{"compound": "khatyrkite (Al2Cu)", "system": "(101) facet, 9.4 Å thick layer", "method": "optB88-vdW", "surface energy [J/m2]": 1.10}
{"compound": "stishovite (SiO2)", "space_group": "P42/mnm", "system": "Al substituting for Si, 1 in 16", "method": "PBEsol+D3(BJ)", "remark": "doubtful: it includes the strain energy of another functional's geometry", "substitution energy [eV]": 1.13}